First-principles data

| Compound | Space group | Case | Method | Remark | Result |
|---|---|---|---|---|---|
| In3GaTe3Se | Immm | +0.8% uniaxial strain along [100] | GGA-PBEsol | - | electronic DOS in a window of about ±0.2 eV centered on the Fermi energy 0.401 states/eV per atom; tension-positive uniaxial stress 0.764 GPa |
| GeMoO5 | Pmn21 | +3% uniaxial strain along [010] | GGA-PBEsol | doubtful | strain energy 12.14 meV atom⁻¹ |
| ZnPbO2 | P4mm | +0.8% uniaxial strain along [110] | rev-vdW-DF2 | - | avg. transverse strain εT -0.367 % |
| SnGe | Pmm2 | -1% uniaxial strain along [010] | GFN1-xTB (tight binding) | - | strain energy 0.406 meV atom⁻¹; tension-positive uniaxial stress -0.546 GPa |